Simulation summary

r2SCAN+rVV10 predicts that BaSrSi₂N₄ (space group Pbca) has a formation energy of -1.38 eV per atom.

r2SCAN+rVV10 predicts that AlSiS3 (space group R-3) has a formation energy of -0.93 eV per atom.

DFT-PBEsol predicts that Ba2Bi (space group I4/mmm) has a formation energy of -0.83 eV per atom.

r2SCAN+U gives La₇Cu₁₆TaO₃₂ (space group P2) a formation energy of -1.87 eV per atom.

DFT-r2SCAN predicts that Sr4CaMgAl4N8 (space group C2) has a formation energy of -1.20 eV per atom.

DFT-r2SCAN predicts that VP₂ (space group I4/mcm) has a formation energy of -0.53 eV per atom.

r2SCAN+rVV10 predicts that chalcopyrite-ordered Ga₂SbAs has a formation energy of -0.31 eV per atom.

DFT-r2SCAN gives W₂SiSe₆ (space group Aem2) a formation energy of -0.57 eV per atom.